DFT results

FrScSe2 (P63/mmc), (11-20)-oriented surface, 6.0 Å film by HSE06 hybrid DFT => ionization potential (IP) 4.16 eV
Fe4Co (Fmmm), (010)-oriented surface, 4.0 Å film by HSE06 hybrid DFT (remark: doubtful: it includes the strain energy of another functional's geometry) => surface formation energy 2.35 J/m2